two-atom system of uncharged K and Ru in free space, lowest electronic state found by scalar-relativistic r2SCAN → E_HOMO at R = 1.2 Å -4.92 eV, E_HOMO at R = 1.3 Å -4.72 eV, E_HOMO at R = 1.4 Å -4.66 eV, E_HOMO at R = 1.5 Å -4.39 eV, E_HOMO at R = 1.6 Å -4.03 eV, E_HOMO at R = 1.8 Å -3.40 eV
P4mm BaTiO3(001) slab between two RuO2-terminated SrRuO3(001) electrodes held at the same potential, 17 cation planes thick, ending in BaO, cubic perovskite SrRuO3 strained to fit the film, abrupt single-domain model, planes counted from the interface that the polarization points away from by r2SCAN+rVV10 (remark: not checked against measurements) → out-of-plane polar shift between the cation and anion sublattices at cation layer 1 0.03 Å, out-of-plane polar shift between the cation and anion sublattices at cation layer 2 0.08 Å, out-of-plane polar shift between the cation and anion sublattices at cation layer 3 0.07 Å, out-of-plane polar shift between the cation and anion sublattices at cation layer 4 0.08 Å, out-of-plane polar shift between the cation and anion sublattices at cation layer 5 0.07 Å, out-of-plane polar shift between the cation and anion sublattices at cation layer 6 0.08 Å
amorphous Si2N2O with 1.7 NH2, 3.4 OH and 3.4 NH per nm², reaction N-H* + Si2H6 → N-SiH2(SiH3)* + H2, 1.18 nm² cell, gas at 10 Pa by transition-state theory on rev-vdW-DF2//r2SCAN+rVV10 (remark: this method missed its lab check on sticking probabilities; its edge-sharing tetrahedra may be unusually reactive; one patch of a glass that a learned potential made; the slab has a lower form; with estimated vibrations) → log10 of the site-normalized net reaction rate in s⁻¹ at 150 °C, with competing channels neglected -13.3, log10 of the site-normalized net reaction rate in s⁻¹ at 250 °C, with competing channels neglected -10.9, log10 of the site-normalized net reaction rate in s⁻¹ at 350 °C, with competing channels neglected -9.2, log10 of the site-normalized net reaction rate in s⁻¹ at 450 °C, with competing channels neglected -8.0
an O vacancy near the interface of SiO2 on Si(111), 2.2 Å into the amorphous SiO2 from interface 2, at a site bonded to 2 Si by HSE06 (remark: one site in one model) → net spin magnetic moment in charge state +2 0.00 μB, minimum Si–Si distance across the vacancy (q = +2) 4.82 Å
protonolysis reaction TaBr5(g) + HCl(g) → TaBr4Cl(g) + HBr(g) by ωB97X-D3(BJ) → length of the reacting Ta–Br bond in the first reactant 2.46 Å, Mayer bond order of the reacting Ta-Br bond in the first reactant 1.15, q_Hirshfeld(Ta) in the first reactant 0.48 e, second reactant's reacting H–Cl bond length 1.28 Å, H–Cl Mayer bond order in the second reactant (reacting bond) 0.99
Ca-alloyed RP Sr3Ti2O7 (1 Sr → Ca per 2 f.u.), stress-free, space group P1, the ideal Ruddlesden-Popper cell's axes a ≤ b by r2SCAN+rVV10 (remark: not checked against measurements) → unit-cell dimension a 3.885 Å, cell parameter along the b axis 3.886 Å, length of lattice vector c 20.106 Å, V/f.u. 151.74 Å3, average cation–anion–cation bond angle between linked octahedra 174.6 °, max(abs(α − 90°), abs(β − 90°), abs(γ − 90°)) 0.2 °
HfZrO4 (Cmmm), F on O's site, on the 4g site with 1 Hf + 2 Zr neighbours at a mean 2.10 Å, with the pure elements as reservoirs by rev-vdW-DF2 with HSE06 band edges (remark: not checked against measurements) → defect formation enthalpy with the Fermi energy at midgap -0.75 eV, stable charge state q at midgap EF 1 e
pristine W(110), reaction HfCp2Me2 → Hf(C5H5)2Me* + Me* (HfCp2Me2 = bis(cyclopentadienyl)dimethylhafnium) at a full inhibitor layer of bis(dimethylamino)dimethylsilane (bound by SiMe2(NMe2)2 → SiC4H12N* + C2H6N*; 1.3 per nm²), 1.48 nm² cell, gas at 10 Pa by transition-state theory on rev-vdW-DF2//r2SCAN+rVV10 (remark: not checked against measurements; an unconfirmed saddle; the inhibitors move aside, over an unknown barrier; the product can fall back, so it assumes a further step that takes 1 s; with estimated vibrations) → log10 of the site-normalized net reaction rate in s⁻¹ at 150 °C, with competing channels neglected -25.7, log10 of the site-normalized net reaction rate in s⁻¹ at 250 °C, with competing channels neglected -23.9, log10 of the site-normalized net reaction rate in s⁻¹ at 350 °C, with competing channels neglected -22.7
cubic Sc2O3 (Ia-3), Mo on Sc's site, on the 8a site with 6 O neighbours at a mean 2.12 Å by r2SCAN (remark: the spin is unsure) → m_loc(Mo), q = +1, PAW-sphere projection 1.67 μB, m_loc(Mo), q = 0, PAW-sphere projection 2.48 μB, m_loc(Mo), q = -1, PAW-sphere projection 1.97 μB
Si(100) 2×1 with both atoms of every dimer bearing one H, after 2.5 HF per nm² have adsorbed, 1.18 nm² cell by r2SCAN+rVV10 (remark: a rebuilt layer, which a real surface needn't reach; this method missed its lab check on level shifts) → valence band maximum of the slab relative to vacuum -5.56 eV, lowest empty electronic level of the slab, measured from vacuum -3.98 eV
bare Mo(110) vs. amorphous Si3N4 (4.3 nm⁻² NH2, 4.3 nm⁻² NH), initial uptake of MoCl5 after the inhibitor methanesulfonic acid (100 Pa; a layer with a one-molecule gap in each cell wherever it stays), precursor at 10 Pa by transition-state theory on rev-vdW-DF2//r2SCAN+rVV10 (no better than guessing on published processes) (remark: this method missed its lab check on sticking probabilities; first steps on ideal surfaces, not a film's selectivity; one patch of a glass that a learned potential made; the limits are for a further step that takes 1 s or no time; the slab has a lower form; this approach missed its lab check on selectivity; uptake on Mo(110) is rough; uptake on Si3N4 is rough) → lower estimate of log10 of the relative uptake rate, Mo(110) vs. Si3N4, at T = 550 °C -5.7, log10(uptake rate on Mo(110) / uptake rate on Si3N4) at 550 °C, upper limit 5.1
fluorine interstitial (F_i) in amorphous Ga2O3, at a site where it rests at charge -1 as a fluoride ion, with F bonded to Ga at 1.96 Å, Ga at 2.24 Å, Fermi level at the conduction band minimum, against ½F2 by HISS (remark: a learned potential made the glass; not checked against measurements; one site in one model) → E_f (q = -1) -4.80 eV
HfO2(-111) (monoclinic, fluorinated surface, 18.3 F/nm²), ligand transfer F* + NbCl5 → Cl* + NbFCl4, which hands Cl to a top Hf atom (originally bonded to 5 F and 3 O), 1.31 nm² cell by HSE06-D3(BJ)//r2SCAN+rVV10 (remark: r2SCAN+rVV10 missed its lab check on barriers; a higher saddle may lie on the way; the product has a lower form; the starting site has a lower form; the surface is metastable, as it has a lower form) → overall activation barrier including product desorption (maximum energy increase from any state to a subsequent one) 1.62 eV
gaseous Ti(vinyl)Cl3, name: trichloro(vinyl)titanium by ωB97M-V without VV10//ωB97X-D3(BJ) → electric dipole moment 2.08 D
reaction AlH(CH3)2* → Al(CH3)2* + H* on Al-terminated θ-CuAl2(001) precovered with 15.7 Al per nm², 1.46 nm² cell by r2SCAN+rVV10//rev-vdW-DF2 (remark: the same calculation in rev-vdW-DF2 missed its lab check on clean surfaces' barriers; the surface itself rearranges) → activation energy from the adsorbed reactant 0.36 eV, activation barrier for the back reaction starting from separately adsorbed products 0.14 eV, apparent activation energy relative to the gas-phase reactant -1.25 eV, transition-state destabilisation relative to the clean surface, both energies referenced to the gas (positive = less stable) -0.15 eV
wurtzite Zn0.67Mg0.33O with uncompensated vacancies on 6.25% of the O sites, stress-free, one quasi-random Zn32Mg16O45 cell by HSE06 (remark: not checked against measurements) → low-frequency dielectric constant for E ⊥ c, clamped cell 8.15, low-frequency dielectric constant for E ∥ c, clamped cell 9.25